Calculated properties

Within PBE, Ru2CoNi (P4/mmm, no. 123) is found to have a density of 10.60 g/cm³, a mean distance to the nearest neighbour of 2.533 Å, a lattice constant a of 3.020 Å and a mean distance from the Ru site to its 14 nearest neighbours of 2.706 Å.
Within PBE, Li2Mn3TaO8 (C2/m, no. 12) is found to have a density of 5.208 g/cm³, a mean distance to the nearest neighbour of 1.927 Å, a lattice constant a of 10.09 Å, a lattice constant b of 6.146 Å, a lattice constant c of 6.162 Å and a β of the conventional cell of 125.5 °.